Computed values

| formula | symmetry | system | method | remark | result |
|---|---|---|---|---|---|
| MgSe0.489S0.511 | F-43m | random alloy | r2SCAN+rVV10 | - | E<sub>form</sub> -1.54 eV per atom |
| InPd<sub>3</sub>Ba<sub>3</sub> (001) | Cmcm, No. 63 | BaPd termination above Ba and, on the other side, Ba termination above Pd | r²SCAN | - | surface energy γ̄ (mean of top and bottom surfaces) 0.49 J/m²; tensile surface stress averaged over both faces and all in-plane directions 0.5 N/m |
| pyrochlore Pt<sub>2</sub>Bi<sub>2</sub>O<sub>7</sub> | - | Bi vacancy, in equilibrium with the phases into which the crystal would decompose | r2SCAN with HSE06 band edges | - | defect formation energy ΔH<sub>D</sub>,q (q = 0, E<sub>F</sub> = E<sub>V</sub>) 3.64 eV; defect formation energy ΔH<sub>D</sub>,q (q = -1, E<sub>F</sub> = E<sub>V</sub>) 3.66 eV; defect formation energy ΔH<sub>D</sub>,q (q = -2, E<sub>F</sub> = E<sub>V</sub>) 3.79 eV; defect formation energy ΔH<sub>D</sub>,q (q = -3, E<sub>F</sub> = E<sub>V</sub>) 3.98 eV |
| Ti0.367Zr0.633S3 | P21/m | random alloy | HSE06 | - | theoretical band-gap energy (incl. SOC) 1.63 eV; theoretical direct gap E<sub>g</sub>^dir 1.66 eV; theoretical bowing parameter b of the energy gap 0.18 eV |
| MgB<sub>4</sub>O<sub>7</sub> (100) | Cmcm, No. 63 | O termination above B, from the bulk band edges | r²SCAN | - | E<sub>vac</sub> − E<sub>VBM</sub> 10.20 eV |
| AlBa<sub>2</sub>S<sub>4</sub> (001) | P-1, No. 2 | Ba termination above S | r2SCAN+rVV10 | - | filled surface-state level above E<sub>v</sub> 0.26 eV; direction-averaged surface stress (tensile positive) 0.2 N/m |
| β-CrSr<sub>2</sub>O<sub>4</sub> (100) | Pna2<sub>1</sub>, No. 33 | O (out of SrO) termination above Sr, SrO<sub>2</sub>, Cr, O, O, Cr, SrO<sub>2</sub>, O, Sr, SrO, SrO, O, Cr, O, O and CrO, from the bulk band edges | r2SCAN+U | - | E<sub>vac</sub> − E<sub>VBM</sub> 3.00 eV |
| molybdenite (MoS<sub>2</sub>) | P6<sub>3</sub>/mmc, No. 194 | defect pair of a S vacancy and a Mo vacancy | r²SCAN | v_Mo–v_S(-3) may not be converged | (2-/3-) thermodynamic transition level above the valence band edge 1.09 eV |
| SrMg2As2 | P-3m1 | (0001) surface, ending in Mg over As, from the bulk band edges | r2SCAN+rVV10 | - | E<sub>vac</sub> − E<sub>VBM</sub> 4.00 eV |
| Ni<sub>4</sub>Hf<sub>3</sub>Sb<sub>4</sub> (001) | I-42m, No. 121 | half a layer of Ni termination above HfSb<sub>2</sub>, from the bulk band edges | HSE06 | - | E<sub>vac</sub> − E<sub>VBM</sub> 4.89 eV |
| full-Heusler Pd<sub>2</sub>YSb (111) | - | half a layer of Sb termination above Pd | r²SCAN | - | direction-averaged surface stress (tensile positive) 0.6 N/m |
| Y<sub>4</sub>GeO<sub>8</sub> | Pnma, No. 62 | Ce-for-Y substitution, site 4c at 0.02 0.25 0.03 | r2SCAN with HSE06 band edges | - | free-to-bound emission linewidth at 300 K (hole capture in charge state 0) 0.63 eV |
| Y3CuGeS7 | P63 | Sb on Ge's site | HSE06 | - | (+/0) thermodynamic transition level above the valence band edge 1.67 eV; (+/0) thermodynamic transition level below the conduction band edge 1.19 eV; (0/-) thermodynamic transition level above the valence band edge 1.73 eV; (0/-) thermodynamic transition level below the conduction band edge 1.13 eV |
| C<sub>2</sub>H<sub>10</sub>CdCl<sub>4</sub>N<sub>2</sub> (100) | P2<sub>1</sub>/c, No. 14 | Cl termination above Cd, from the bulk band edges | HSE06 | - | E<sub>vac</sub> − E<sub>VBM</sub> 8.04 eV |
| BaCuScTe2Se | Cmcm | N on Te's site, in the growth that favours it most | r2SCAN+rVV10 with HSE06 band edges | - | defect formation energy at mid-gap 2.23 eV |
| RhSbO<sub>4</sub> (101) | I4<sub>1</sub>md, No. 109 | Sb termination above O, from the bulk band edges | HSE06 | - | E<sub>vac</sub> − E<sub>VBM</sub> 4.95 eV |